Computed values

According to r2SCAN meta-GGA, BaMgPF in P4/nmm has an rms thermal displacement of F atoms parallel to c at 298 K of 0.114 Å and a root-mean-square displacement of fluorine perpendicular to the c axis at 298 K of 0.109 Å.

At the r2SCAN meta-GGA level, Ba3Hf2TiO9 in P-3m1 shows an rms thermal displacement of O atoms parallel to c at 298 K of 0.082 Å and a root-mean-square displacement of oxygen perpendicular to the c axis at 298 K of 0.082 Å.